Calculated properties

r2SCAN meta-GGA gives an In atom (bonded to 6 O; 3.99 Å from the defect) at an O vacancy holding one H (charge +1; as H on metal; the missing O was bonded to 4 In; nearest metals In at 2.2 Å, In at 2.3 Å, In at 2.5 Å, In at 2.7 Å and Zn at 2.9 Å) in amorphous oxide of In and Zn in the atomic ratio 5:1 (remark: such values missed their lab check, which had only other elements; a learned potential made the glass) a ¹¹⁵In quadrupolar coupling constant C_Q of -103 MHz and an asymmetry parameter η of the electric field gradient tensor of 0.85.
ωB97M-V//ωB97X-D3(BJ) gives the unimolecular decomposition of the free GaF(OH) cation to F + Ga(OH)⁺ (remark: not checked against measurements) an energy of dissociation at 0 K of 4.27 eV.
PBE0-D3(BJ) predicts that gaseous Ru(C2H4)(CO)4 has a shortest center-to-ligand Ru-C distance of 1.930 angstrom, a longest center-to-ligand Ru-C distance of 2.217 angstrom, an intrinsic atomic orbital (IAO) charge of the central Ru atom of 0.57 e and a QTAIM atomic charge q(Ru) at the central atom of 0.75 e.
rev-vdW-DF2//r²SCAN+rVV10 gives the reaction O-H* + AlMe2Cl → O-AlMeCl* + CH4 (first ligand exchange) on α-cristobalite SiO₂(101) with single silanols (one OH per surface Si) at 4.9 per nm² (in-plane supercell area 1.63 nm²) (remark: not checked against measurements) an E_ads before reaction (negative = bound) of -1.27 eV, an energy of the separated products relative to the separated reactants of -2.61 eV, a reaction energy ΔE, separated reactants → adsorbed products (before desorption) of -2.75 eV and a ΔE_des of the gaseous product of 0.14 eV.
HISS predicts that a Co dopant on a Hf site (Co_Hf) in monoclinic hafnium zirconium oxide (HfZrO₄) (#7) (net spin moment: 4 μB for charge -1, 3 μB for charge -2) (remark: the host also self-traps holes; such values missed their lab check) has a PL band width W(0 K) for hole capture by the -2 state of 0.52 eV.
r2SCAN meta-GGA gives an extra Zn atom in fluorosilicate glass (SiOF) with 7% F (Fermi level at mid-gap) (remark: not checked against measurements; the glass is a bond-switching model; no lower charge was tried) a thermodynamically stable charge state of 0.00 e.
LAK + Boltzmann transport with a constant mean free path gives C14 Laves phase Pb₂K (r²SCAN geometry) (remark: the same calculation in r2SCAN missed its lab check) an ordinary Hall coefficient for B ∥ a and ωcτ ≪ 1 at 295 K (RH < 0 for electrons) of -2.12 ×10⁻¹⁰ m³/C, an initial slope dρ_H/dB of the ordinary Hall resistivity at 295 K for B ∥ c (negative if electron-like) of 0.657 ×10⁻¹⁰ m³/C and an orientation-averaged normal Hall coefficient at 295 K (low field, negative for n-type conduction) of -1.19 ×10⁻¹⁰ m³/C.
rev-vdW-DF2 gives solid-state Ga(C₅H₁₁N)Cl₃ whose C₅H₁₁N unit is written C₁CCNCC₁ in SMILES (molecular solid, P-1, 2 f.u. per primitive cell) a crystal density of 1.740 g/cm^3 and a wavenumber of the lowest-lying optical phonon at the Brillouin zone center of 31 cm-1.
r²SCAN ΔSCF on HSE06 geometries predicts that a Si atom (bonded to 3 Si at 2.36 to 2.38 Å and 1 Ge at 2.38 Å; 2.6 Å from the defect's centre; 3.2 Å into the Si0.75Ge0.25 from the interface) at interstitial H (charge -1; 3.4 Å into the Si0.75Ge0.25 from the interface) in a stack of SiO2 on Si0.75Ge0.25(001) strained to Si (remark: atoms' shifts narrowly missed their lab check; one small model of the interface; the alloy is an ordered stand-in; the frozen core made Si's shifts 12% too large in test molecules) has a Si 2p chemical shift relative to the same atom in the absence of the defect of -0.56 eV.
r²SCAN-D4//ωB97X-D3(BJ) gives the gas-phase ion-pair formation e⁻ + V(OiPr) → V⁺ + OiPr⁻ + e⁻ (remark: not checked against measurements) a thermodynamic threshold (T = 0 K) of 9.15 eV.
transition-state theory on HSE06-D3(BJ)//r²SCAN+rVV10 predicts that the reaction AsH3(g) → AsH2* + H* (dissociative adsorption) at the two atoms of one dimer (bare Ge and bare Ge) on H/Si(001)-(2×1), H-covered everywhere but the reaction site (in-plane supercell area 2.36 nm²) (remark: r2SCAN+rVV10 missed its lab check on barriers) has a log10 r (r in s⁻¹ per free site), from the gas phase at 1 Torr and 400 °C of 3.9, a log10 r (r in s⁻¹ per free site), from the gas phase at 1 Torr and 600 °C of 3.6, a log10 r (r in s⁻¹ per free site), from the gas phase at 1 Torr and 800 °C of 3.5, a log10 r (r in s⁻¹ per free site), from the gas phase at 1 Torr and 1000 °C of 3.4, a common logarithm of the rate constant in s⁻¹ for the adsorbed reactant to cross the barrier at 400 °C of 7.6 and a common logarithm of the rate constant in s⁻¹ for the adsorbed reactant to cross the barrier at 600 °C of 8.7.
r²SCAN+rVV10 predicts that the reaction H2O(g) → OH* + H* (dissociative adsorption; OH goes to the Al adatom and H to the N rest atom) at an adatom and the nearest rest atom (bare Al and bare N) on AlN(000-1)-(2×2)-Al_ad, clean surface (in-plane supercell area 1.00 nm²) has an O-Al bond length of the newly formed bond in the product of 1.70 angstrom and a H-N bond length of the newly formed bond in the product of 1.02 angstrom.
rev-vdW-DF2 predicts that the band of the bend of GeH bonded to three Si (2 modes per cell) at the reacting site after the step AsH3(g) → AsH2* + H* (at the two atoms of one dimer (bare Si and bare Ge)) on clean Si(001)-(2×1) surface (2.4 nm² per periodic cell) (remark: the product may have lower forms) has a harmonic vibrational frequency (intensity-weighted average) of 543 cm-1.
r2SCAN meta-GGA predicts that an In atom (bonded to 5 O; to 6 O without the defect; 2.61 Å from the defect) at an O vacancy holding one H (charge +1; as H on metal; the missing O was bonded to 2 In, 1 Ga and 1 Zn; nearest metals Zn at 2.1 Å, Ga at 2.2 Å, In at 2.6 Å, In at 2.7 Å and Ga at 3.3 Å) in a-InGaZnO₄ (low density, 4.75 g/cc) (remark: not checked against measurements; a learned potential made the glass; without the cell's charged background, about 0.2 eV higher per unit of positive charge; with the core hole its sign may differ) has an initial-state indium 1s core-electron binding energy minus its mean value in the film without defects of 0.26 eV and an initial-state contribution to the In 1s binding energy shift, referenced to the same atom with no defect present of 0.47 eV.
DFT (PBEsol) predicts that pseudomorphic Hf on bare TiN(100) (remark: the same calculation in r2SCAN+rVV10 missed its lab check on wetting) has a ΔE per atom for adding monolayer 1 from unstrained bulk metal (< 0 for wetting) of 0.16 eV, a ΔEf (ML 2) per atom vs. unstrained bulk metal of -0.01 eV, a ΔEf (ML 3) per atom vs. unstrained bulk metal of 0.06 eV, a surface energy change Δγ at 1 ML, with the film metal referenced to its bulk of 0.29 J/m^2 and an average energy per atom to desorb the whole first monolayer as free atoms of 6.90 eV.
r²SCAN+rVV10 predicts that the etch reaction 1/2 In2O3(s) + 3 HCl(g) + 2 N2H4(g) → InCl3(N2H4)2(g) + 1.5 H2O(g) of In₂O₃ in its bulk form (Ia-3) has an overall reaction energy, normalized per atom removed of -2.62 eV.
r²SCAN+rVV10//rev-vdW-DF2 predicts that SiCl₂SiCl₃ on the Si-terminated (111) surface of NiSi₂ (remark: the same calculation in rev-vdW-DF2 missed its lab check) has an E_form (ref. HCl(g), SiH₄(g), H₂(g)) of -5.18 eV.
PBE0-D3(BJ)//ωB97X-D3(BJ) gives the gas-phase dissociative ionization e⁻ + GaMe2(AsH3) → GaMe2⁺ + AsH3 + 2 e⁻ (remark: not checked against measurements) a thermodynamic threshold (T = 0 K) of 6.18 eV.
r2SCAN meta-GGA predicts that a hydroxyl's O at interstitial H (charge -1; with two electrons trapped on metals) in amorphous oxide of In and Zn in the atomic ratio 2:1 (remark: such values missed their lab check; a learned potential made the glass; most sites may ionize in a larger cell; some sites aren't minima in HSE06; most sites include a lasting rearrangement of the glass; most sites are probably less stable than at charge +1) has a 8-site mean of the magnitude of C_Q = eQV_zz/h for O-17 of 5.34 MHz, a 8-site minimum of the magnitude of C_Q = eQV_zz/h for O-17 of 4.54 MHz, a max abs(C_Q) of ¹⁷O over 8 sites of 6.40 MHz and a 1σ width of the distribution of oxygen-17 quadrupolar coupling (C_Q) magnitudes over 8 sites of 0.80 MHz.
r²SCAN+rVV10 gives an Y dopant on an In site (Y_In) in indium phosphide (InP) a nearest-neighbour Y–P distance, charge state 0 of 2.67 angstrom and a magnitude of the Y displacement from its lattice site for defect charge 0 of 0.15 angstrom.
r²SCAN+rVV10 gives a slab model of the tetragonal HfO₂ (001) surface (P42/nmc, free-standing, 6 cation layers) (orientation referred to a 3.6 Å × 3.6 Å × 5.2 Å cell, in-plane strain εxx = εyy = +3%, uncovered faces, symmetry kept fixed) (remark: not checked against measurements; keeps its phase only while its symmetry is held; the k-mesh can miss a band edge) an electron affinity from the bulk CBM, averaged over both surfaces of 3.33 eV.
r2SCAN meta-GGA gives an In atom (bonded to 6 O; 3.62 Å from the defect) at an O vacancy holding two H (charge +2; as one H on metal and a hydroxyl; the missing O was bonded to 3 In and 1 Ga; nearest metals Ga at 1.7 Å, In at 2.3 Å, In at 2.6 Å, In at 2.9 Å and In at 3.3 Å) in amorphous In-Ga-Zn oxide (In:Ga:Zn = 3:1:1) (remark: not checked against measurements; a learned potential made the glass; without the cell's charged background, about 0.2 eV higher per unit of positive charge; with the core hole its sign may differ) an initial-state indium 1s core-electron binding energy minus its mean value in the film without defects of -0.10 eV and an initial-state contribution to the In 1s binding energy shift, referenced to the same atom with no defect present of -0.07 eV.
DD-PBE0 gives amorphous indium gallium zinc oxide (In:Ga:Zn = 10:1:1 in atomic ratio) with interstitial hydrogen (EF at CBM, ½H₂ as reference state, 177-atom structure no. 7) (remark: a learned potential made the glass; not checked against measurements) a formation energy at the most stable site in charge state +1 of -1.11 eV and a most-stable-site formation energy (charge -1, only hydridic H counted at -1) of 0.16 eV.
rev-vdW-DF2 gives adsorbed SiI₃OC(CH₃)(CHC(CH₃)(O)) on CoSi₂(110) with Co/Si termination (remark: a lower, chelated state may have been missed) a ΔZPE of adsorption of -0.01 eV, a net atoms-in-molecules (AIM) charge of the adsorbate of -1.35 e, an adsorbate-induced work function change, one adsorbate per 1.62 nm² of -0.88 eV and a highest harmonic wavenumber of the adsorbate of 3034 cm-1.
rev-vdW-DF2 on r²SCAN+rVV10 geometries gives one Ne atom in organosilicate glass (SiCOH) with one methyl group to three Si (modelled as Si30C10O55H30) (remark: not checked against measurements; the glass is a bond-switching model) a median over 5 cells of the minimum solution energy (relative to the free gas, negative if bound) of -0.09 eV.
HSE06 hybrid DFT predicts that amorphous In–Si mixed oxide, In:Si = 14:1 in at.% (remark: a learned potential made the glass; not checked against measurements) has a mean m*e (electron effective mass) of 0.224 m_0.
r²SCAN+rVV10 gives Ag grown pseudomorphically on the clean TiN(100) surface an ε = (a∥ − a0)/a0, with a0 from the film's own fcc (100) of 3.6 %.
HSE06-D3(BJ)//r²SCAN+rVV10 gives the reaction H* + H* → H2(g) (recombinative desorption) at the two atoms of one dimer (Si-H and Si-H) on H-covered Si(001)-2×1, with one Sn atom just under the site (2.36 nm² cell) (remark: r2SCAN+rVV10 missed its lab check on barriers) a reaction barrier of 2.57 eV and a barrier for the back reaction of the adsorbed products of 0.53 eV.
CCSD(T) with measured sublimation enthalpies and rev-vdW-DF2's formation energy of the solid predicts that PtSi deposition via Pt(PF₃)₄(g) + SiH₄(g) → PtSi(s) + 4 PF₃(g) + 2 H₂(g) has a heat of reaction at 298 K (ΔH) of 0.10 eV.
harmonic transition-state theory on optB88-vdW//rev-vdW-DF2 gives the reaction Al(CH3CH(CH2)CH3)3Cl* → Al(CH3CH(CH2)CH3)3* + Cl* on Al-terminated Al3Ti(110) (remark: the same calculation in rev-vdW-DF2 missed its lab check on barriers; only an estimate, as no saddle converged) a decadic logarithm of the forward rate coefficient in s⁻¹ at 200 °C of 7.7, a decadic logarithm of the forward rate coefficient in s⁻¹ at 300 °C of 8.6, a decadic logarithm of the forward rate coefficient in s⁻¹ at 400 °C of 9.3 and a 300 °C reverse rate constant per site at unit coverages, log10(k/s⁻¹) of 10.9.
DFT-LDA gives polar orthorhombic (Pca21) ZrO2 with Zn on 3.12% of the cation sites and compensating vacancies on 1.56% of the O sites ((001) film at 0% biaxial strain, one quasi-random Zr31ZnO63 cell, single domain, axis 1 the long one and 3 along the polarization as counted from fluorite) (remark: not checked against measurements) an e33 of -1.67 C m⁻², an e31 of -1.14 C m⁻², an e32 of -1.77 C m⁻², an e15 of -0.14 C m⁻² and an e24 of 0.74 C m⁻².
RPBE//rev-vdW-DF2 predicts that the CHCHC* → CHC* + CH* step on the Ni-terminated (100) facet of δ-Ni₂Si, indexed with b < a < c (remark: not checked against measurements) has a reaction energy at infinite separation of the adsorbed species of 1.13 eV.